First-principles data

| Compound | Case | Method | Remark | Result |
|---|---|---|---|---|
| the reaction HI* → H* + I* on Ru(0001) precovered with 2.9 tmm per nm² | 1.02 nm² cell, tmm: trimethylenemethane | RPBE//rev-vdW-DF2 | not checked against measurements | reaction energy (each species adsorbed separately) -1.17 eV |
| α-alumina | Pt on the Al site, charge-state-specific ground-state geometry | DD-r2SCAN | not checked against measurements | transition level above valence band (+1/0) 5.05 eV; pressure coefficient of the transition level's height above the valence band (+1/0) 16 meV/GPa; pressure coefficient of the transition level's depth below the conduction band (+1/0) 34 meV/GPa |
| interstitial Be solute atom in organically modified silicate glass (SiCOH) with two methyl groups to every three Si | total charge +1, E$_F$ halfway between the band edges, sample mean over cells with the metal at each cell's lowest-energy site | PBEsol on r2SCAN geometries | not checked against measurements; the glass is a bond-switching model | solution energy (against bulk Be) 2.04 eV; solution energy (against a free Be atom) -1.94 eV |
| gallium phosphide | complex formed by Mg on the Ga site and a H interstitial defect, charge -1, spin 1/2, about Cs symmetry, nucleus: P with 1 H at 1.55 Å, 3 Ga at 2.34 to 2.49 Å and 1 Mg at 2.49 Å, 2.49 Å from the atom with the most spin | PBEsol on HSE06 geometries | this charge is never the stable one | net spin on the atom (in its Voronoi cell) 0.134 electrons |
| reaction Hf(cyclo[CCHCHCHCH])(Cp)* → Hf(cyclo[CCHCHCHCH])* + (Cp)* on Hf/N-terminated HfN(100) | - | optB88-vdW//rev-vdW-DF2 | the same calculation in rev-vdW-DF2 missed its lab check; DFT didn't follow the whole path | activation barrier from the adsorbed reactant 1.25 eV |
| Ni(CH$_2$CHCH$_2$)* → Ni(CH$_2$CCH$_2$)* + H* on the Ni-terminated (100) surface of δ-Ni$_2$Si (b < a < c setting) with 8.6 SiCl/nm² preadsorbed | cell cross-section 1.05 nm^2 | rev-vdW-DF2 | this method missed its lab check on clean surfaces' barriers; the layer rearranges into a lower form than its reference; the layer has a lower arrangement that the search missed; counts from the reactant's rearranged layer; the top may be too high, as its layer is in a higher form than the reactant's; a lower path may have been missed; no saddle, and the path may rise further | energy of the proposed path's top above the adsorbed reactant 2.93 eV |
| amorphous multicomponent oxide with In, Ga and Zn cations in a mole ratio of 4:1:1 | In atom (neighbours O at 2.12, 2.16, 2.19, 2.20 and 2.21 Å; H at 1.80 Å; nearest metal In at 2.96 Å; 1.8 Å from the defect) at an O vacancy holding two H (charge 0; as two H on metals; the missing O was bonded to 4 In; nearest metals In at 2.1 Å, In at 2.2 Å, In at 2.3 Å, In at 2.4 Å and Ga at 3.2 Å) | HSE06 ΔSCF on r2SCAN geometries | not checked against measurements; a learned potential made the glass | core-level In 3d binding-energy shift (relative to its element's mean in the defect-free film) -0.15 eV |
| amorphous In-Ga-O with In:Ga = 1:5 | O atom (bonded to 1 In and 2 Ga; 3.16 Å from the defect) at interstitial H (charge +1; as a hydroxyl; nearest metals Ga at 2.4 Å, Ga at 2.5 Å, Ga at 2.9 Å, In at 3.0 Å and Ga at 3.1 Å) | r²SCAN | not checked against measurements; a learned potential made the glass; includes a lasting rearrangement of the glass; without the cell's charged background, about 0.2 eV higher per unit of positive charge; with the core hole its sign may differ | initial-state O 1s binding-energy shift (relative to its element's mean in the defect-free film) -0.08 eV; initial-state O 1s binding-energy shift (relative to the same atom without the defect) 0.19 eV |
| aminated monoclinic HfO2(001), with 3.8 bridging NH2 and 3.8 bridging OH per nm² | recoil ejection of Hf from the surface, kick along the outward normal to the Hf atom, which has 5 Hf-O and 1 Hf-N bonds to the surface and lies 2.15 Å below the highest atom, 1.06 nm² cell at 0 K | r²SCAN | - | mean length of its Hf-O bonds to the surface (before the kick) 2.08 Å; length of its Hf-N bond to the surface (before the kick) 2.20 Å; Bader charge of the kicked Hf (before the kick) 2.56 e; mean Bader charge of the N bonded to it (before the kick) -1.41 e; mean Bader charge of the O bonded to it (before the kick) -1.32 e |
| O/Cl:Ge(100)-(2×1) (one Cl on every dimer atom, 1.6 O nm⁻²) | removal of one surface atom as GeO(g), 1.28 nm^2 surface supercell | r2SCAN+rVV10 | not checked against measurements; a rebuilt layer, which a real surface needn't reach; an upper bound | removal energy (at the easiest site found, with any ligands taken from the surface) 3.84 eV |
| O vacancy with added H near the amorphous HfO$_2$/amorphous SiO$_2$ interface | 5.5 Å from interface 1 on the amorphous SiO$_2$ side | HSE | one site in one model; this method missed its lab check | isotropic Si-29 hyperfine coupling of the atom with the most spin (charge state 0) -1017.5 MHz |
| Mo(211) + 1.0 N/nm² (adsorbed on the bare surface) | 0.97 nm^2 surface supercell | RPBE//r2SCAN+rVV10 | r2SCAN+rVV10 missed its lab check on level shifts; r2SCAN+rVV10's magnetism here may be an artefact | work function 4.02 eV; change in work function from the unmodified surface 0.09 eV |